hydrogen interstitial in melt-quenched amorphous InGaZnO₄ (270 K/ps) (168-atom model no. 2) was studied in HISS (remark: a learned potential made the glass; the activation energy is too high, to judge by measurements), where its long-range migration barrier from the deepest site (charge +1) equals 1.39 eV.